First-principles data

Q: What does G0W0@r²SCAN give for MgGa₂GeN₄ (I4̄2m)?
A: The computed direct–fundamental quasiparticle gap difference (G₀W₀, electron–hole interaction neglected) is 0.00 eV.